Formula	Space group	observed	Functional	Calculated bandgap energy [eV]
LiPt	Pm-3m	-	r2SCAN	0.00
KZnP	P-6m2	-	r²SCAN+rVV10	1.16
antifluorite Rb2Te	Fm-3m	Rb2Te (phase not stated): band gap 3.3 eV	r²SCAN+rVV10	2.22
montroydite (HgO)	Pnma	band gap 2.2 eV	DD-r²SCANH with spin-orbit coupling	2.80